We ran DD-PBE0 on HSE06 geometries on B on Al's site next to a vacancy of Al in wurtzite AlN [P63mc] (charge -1, spin 1, about C1 symmetry, nucleus: Al with 4 N at 1.88 to 1.94 Å, 1.94 Å from the atom with the most spin) (remark: the isotropic part lacks core polarization) and found that its isotropic ²⁷Al hyperfine coupling a is -13.8 MHz and its axial ²⁷Al hyperfine coupling b (A∥ = a + 2b) is 0.36 MHz.